Calculated properties

compound & symmetry & system & theory & remark & result \\
\hline
A-type lanthanum oxide & - & neutral La_i, 30-atom cell & PBEsol & doubtful: the moment doesn't fit the electron count, so bands are partly filled on this k-mesh & total magnetic moment per cell 0.626 Bohr magnetons; largest single-site spin moment (m_max) 0.133 Bohr magnetons \\
In3Ga2As3Sb2 & Cm & neutral In-on-Sb antisite (next to 4 In), 30-atom cell & PBEsol+D3 & doubtful & total magnetic moment per cell 0.435 Bohr magnetons; largest single-site spin moment (m_max) 0.034 Bohr magnetons \\
Al3GaO6 & No. 146 & Pb_Ga, 1 in 4 & LDA & - & total magnetic moment per cell 0.992 Bohr magnetons; largest single-site spin moment (m_max) 0.460 Bohr magnetons \\
GeSb2Se4 & - & As substituting for Se (next to 3 Sb) in a sheet, under +2.4% of biaxial strain in its plane, 6.25% As & HSE06 & doubtful & total magnetic moment per cell 1 Bohr magnetons \\
MgCd3Zn2S6 & P1 & neutral S-on-Cd antisite (site 3 of 3), 24-atom cell & PBE & - & total magnetic moment per cell 1.997 Bohr magnetons; largest single-site spin moment (m_max) 0.594 Bohr magnetons \\
Al6PAs2Sb3 & No. 156 & Si_Sb (site 3 of 3), 1 in 12 & PBEsol & doubtful: the moment doesn't fit the electron count, so bands are partly filled on this k-mesh & total magnetic moment per cell 0.528 Bohr magnetons; largest single-site spin moment (m_max) 0.030 Bohr magnetons \\
rutile-type silica & - & neutral F_i, 24-atom cell & PBEsol+D3(BJ) & - & total magnetic moment per cell 1 Bohr magnetons; largest single-site spin moment (m_max) 0.379 Bohr magnetons \\
WMoSe4 & P-6m2 & N substituting for Se (next to 3 Mo), 1 in 16 & HSE06 & doubtful & total magnetic moment per cell 0.500 Bohr magnetons; largest single-site spin moment (m_max) 0.095 Bohr magnetons \\
B6O & R-3m & N substituting for O, 25% N & PBEsol & doubtful: the moment doesn't fit the electron count, so bands are partly filled on this k-mesh & total magnetic moment per cell 0.899 Bohr magnetons; largest single-site spin moment (m_max) 0.167 Bohr magnetons \\
CoMoSi & No. 216 & Pb_Mo, 1 in 8 & optB86b-vdW & - & total magnetic moment per cell 0.001 Bohr magnetons; largest single-site spin moment (m_max) 0.001 Bohr magnetons \\
BaCaF2Cl2 & P4mm & O substituting for F, 1 in 8 & BLYP & - & total magnetic moment per cell 0.998 Bohr magnetons; largest single-site spin moment (m_max) 0.576 Bohr magnetons \\
manganite (HMnO2) & - & Zn_Mn, 25% Zn & mBJ & not the ground state & total magnetic moment per cell 9.001 Bohr magnetons; largest single-site spin moment (m_max) 3.588 Bohr magnetons \\
RbLaAu4O8 & I-4 & neutral Au interstitial, 28-atom cell & LDA & doubtful & total magnetic moment per cell 0.006 Bohr magnetons; largest single-site spin moment (m_max) 0.001 Bohr magnetons \\
alpha-Al2O3 & R-3c & Sn substituting for Al, 1 in 16 & PBE & - & total magnetic moment per cell 0.998 Bohr magnetons; largest single-site spin moment (m_max) 0.358 Bohr magnetons \\
W2S3Se & No. 25 & Sb_W (site 1 of 4), 12.5% Sb & HSE06 & doubtful & total magnetic moment per cell 0.500 Bohr magnetons; largest single-site spin moment (m_max) 0.121 Bohr magnetons \\
CuHFCl & No. 160 & Co_Cu, under -1% of biaxial strain in the (0001) plane (on the ordered crystal's own axes), 1 in 8 & r2SCAN+rVV10 & - & total magnetic moment per cell 2 Bohr magnetons; largest single-site spin moment (m_max) 1.842 Bohr magnetons \\